Computed values

CaHgBr2 (R-3m) was studied in PET-OMat-S (machine-learned potential), where its K_0 equals 5 GPa.
Within HSE06, orthorhombic Ru2GeSb (Pmc21) (remark: doubtful: it includes the strain energy of another functional's geometry) is found to have a formation energy from the elements of -0.33 eV per atom.
Within PET-OMat-S (machine-learned potential), trigonal PtRbO6I (P312) (+0.8% biaxial strain in the (11-20) plane) is found to have a strain-induced change in total energy of 0.610 meV atom⁻¹ and a mean in-plane stress (negative in compression) of 0.696 GPa.
Within r2SCAN, ZrCoPtZn (F-43m) (remark: without LO-TO splitting) is found to have a highest phonon wavenumber at q = 0 (without LO–TO splitting) of 215 cm^-1.